{"compound": "Ca2Y2Zn3", "space_group": "R-3m", "method": "DFT-r2SCAN", "width of hyperbolic range [eV]": 0.00, "mean interband ε2 from 800 to 2500 nm": 35}
{"compound": "ScRuAl4", "space_group": "Pmma", "method": "DFT-r2SCAN", "width of hyperbolic range [eV]": 0.00, "mean interband ε2 from 800 to 2500 nm": 26}
{"compound": "Ag4Zn7Ga", "space_group": "P-3m1", "method": "DFT-r2SCAN", "width of hyperbolic range [eV]": 0.00, "mean interband ε2 from 800 to 2500 nm": 61}
{"compound": "hexagonal Ga₃Rh₂Y", "space_group": "P6/mmm", "method": "DFT-r2SCAN", "width of hyperbolic range [eV]": 0.00, "mean interband ε2 from 800 to 2500 nm": 38}
{"compound": "tetragonal Zn₂PdMg₃", "space_group": "P4/mmm", "method": "DFT-r2SCAN", "width of hyperbolic range [eV]": 0.00, "mean interband ε2 from 800 to 2500 nm": 56}
{"compound": "hexagonal Ti₄ZnN₂S", "space_group": "P6̄m2", "method": "DFT-r2SCAN", "width of hyperbolic range [eV]": 0.00, "mean interband ε2 from 800 to 2500 nm": 42}
{"compound": "monoclinic Bi₂SnMg₈", "space_group": "C2/m", "method": "DFT-r2SCAN", "width of hyperbolic range [eV]": 0.00, "mean interband ε2 from 800 to 2500 nm": 48}
{"compound": "tetragonal Pt₂MgSc₂", "space_group": "P4/mbm", "method": "DFT-r2SCAN", "width of hyperbolic range [eV]": 0.00, "mean interband ε2 from 800 to 2500 nm": 39}
{"compound": "tetragonal Pd₃YSi", "space_group": "P4mm", "method": "DFT-r2SCAN", "width of hyperbolic range [eV]": 0.00, "mean interband ε2 from 800 to 2500 nm": 36}
{"compound": "rhombohedral Sc₈CSe₃S₃", "space_group": "R3̄m", "method": "DFT-r2SCAN", "width of hyperbolic range [eV]": 0.00, "mean interband ε2 from 800 to 2500 nm": 24}
{"compound": "hexagonal Sn₃Ti₅P", "space_group": "P6₃/mcm", "method": "DFT-r2SCAN", "width of hyperbolic range [eV]": 0.00, "mean interband ε2 from 800 to 2500 nm": 33}
{"compound": "monoclinic Zn₃Pt₂Sr₂", "space_group": "C2/m", "method": "DFT-r2SCAN", "width of hyperbolic range [eV]": 0.00, "mean interband ε2 from 800 to 2500 nm": 40}
{"compound": "monoclinic AgCu₂Ca₂", "space_group": "C2/c", "method": "DFT-r2SCAN", "width of hyperbolic range [eV]": 0.00, "mean interband ε2 from 800 to 2500 nm": 38}
{"compound": "LaMgCuGa2", "space_group": "I-4m2", "method": "DFT-r2SCAN", "width of hyperbolic range [eV]": 0.00, "mean interband ε2 from 800 to 2500 nm": 25}
{"compound": "Pt2SbAs", "space_group": "P3m1", "method": "DFT-r2SCAN", "width of hyperbolic range [eV]": 0.00, "mean interband ε2 from 800 to 2500 nm": 29}
{"compound": "orthorhombic Rh₃V", "space_group": "Pmmn", "method": "DFT-r2SCAN", "width of hyperbolic range [eV]": 0.00, "mean interband ε2 from 800 to 2500 nm": 67}
{"compound": "trigonal Fe₅Ge", "space_group": "P3̄m1", "method": "DFT-r2SCAN", "width of hyperbolic range [eV]": 0.00, "mean interband ε2 from 800 to 2500 nm": 37}
{"compound": "tetragonal Ag₃PdMg₄", "space_group": "P4/mmm", "method": "DFT-r2SCAN", "width of hyperbolic range [eV]": 0.00, "mean interband ε2 from 800 to 2500 nm": 20}
{"compound": "SrMg8Zn4", "space_group": "I4/mmm", "method": "DFT-r2SCAN", "width of hyperbolic range [eV]": 0.00, "mean interband ε2 from 800 to 2500 nm": 61}
{"compound": "tetragonal In₂Pd₂HfScLi₂", "space_group": "P4̄m2", "method": "DFT-r2SCAN", "width of hyperbolic range [eV]": 0.00, "mean interband ε2 from 800 to 2500 nm": 4.0}
{"compound": "Mg2PdAl3", "space_group": "P63/mmc", "method": "DFT-r2SCAN", "width of hyperbolic range [eV]": 0.00, "mean interband ε2 from 800 to 2500 nm": 44}
{"compound": "rhombohedral ZnRh₂NiSc₄", "space_group": "R3̄m", "method": "DFT-r2SCAN", "width of hyperbolic range [eV]": 0.00, "mean interband ε2 from 800 to 2500 nm": 30}
{"compound": "CaLaMg2Au4", "space_group": "R-3m", "method": "DFT-r2SCAN", "width of hyperbolic range [eV]": 0.00, "mean interband ε2 from 800 to 2500 nm": 28}
{"compound": "CuAl2-type FeZr₂", "method": "DFT-r2SCAN", "width of hyperbolic range [eV]": 0.00, "mean interband ε2 from 800 to 2500 nm": 57}
{"compound": "tetragonal Zn₅Au₃Ca₂", "space_group": "P4̄m2", "method": "DFT-r2SCAN", "width of hyperbolic range [eV]": 0.00, "mean interband ε2 from 800 to 2500 nm": 47}
{"compound": "hexagonal In₃AgZr₅", "space_group": "P6₃/mcm", "method": "DFT-r2SCAN", "width of hyperbolic range [eV]": 0.00, "mean interband ε2 from 800 to 2500 nm": 33}
{"compound": "hexagonal AuPt₂Mg₃La₃", "space_group": "P6̄2m", "method": "DFT-r2SCAN", "width of hyperbolic range [eV]": 0.00, "mean interband ε2 from 800 to 2500 nm": 37}
{"compound": "tetragonal Fe₂YGeSi", "space_group": "I4mm", "method": "DFT-r2SCAN", "width of hyperbolic range [eV]": 0.00, "mean interband ε2 from 800 to 2500 nm": 27}
{"compound": "RhPtBi4", "space_group": "P21/c", "method": "r²SCAN+rVV10", "width of hyperbolic range [eV]": 0.00, "mean interband ε2 from 800 to 2500 nm": 40}
{"compound": "Ca2Mg3Pd2", "space_group": "C2/m", "method": "DFT-r2SCAN", "width of hyperbolic range [eV]": 0.00, "mean interband ε2 from 800 to 2500 nm": 35}
{"compound": "rhombohedral InRhMg₆", "space_group": "R3̄m", "method": "DFT-r2SCAN", "width of hyperbolic range [eV]": 0.00, "mean interband ε2 from 800 to 2500 nm": 39}
{"compound": "hexagonal BiZr₄As₂P", "space_group": "P6̄m2", "method": "DFT-r2SCAN", "width of hyperbolic range [eV]": 0.00, "mean interband ε2 from 800 to 2500 nm": 38}